Computed values

transition state 2 for oxidative attack of aqueous H2O2 on the In-Sb bond of the InSb model cluster InCl2(H2O)-SbH2, 3 further explicit waters, etchant at 1 mol/L, multistep oxidation; at this point: Sb-O forms, In-Sb breaks and O-O breaks by B3LYP-D4/C-PCM => In-Sb bond distance (bond to the leaving group) 2.906 Å, magnitude of the unstable-mode frequency 485 1/cm